DFT results

| Formula | Symmetry | Case | Theory | Result |
|---|---|---|---|---|
| CoAuSi4 (cobalt gold silicide) | #166 | (11-20) surface, 7.8 Å film | DFT-PBE | work function Φ 4.88 eV |
| Cs2PbCdCl6 (cesium lead cadmium chloride) | #123 | - | HSE06@PBE | calculated largest energy gap near the Fermi level 2.786 eV; calculated energy separation between the highest filled and lowest empty states 2.786 eV |
| ZrSn3S8 (zirconium tin sulfide) | #10 | two-dimensional (2D) nanosheet, 1 layer | PBE+D3(BJ) | ΔH_f -0.69 eV/atom |
| SnCSi6 | R3m | (11-20) surface, 3.7 Å film | DFT-PBEsol | E_surf 0.92 J m-2 |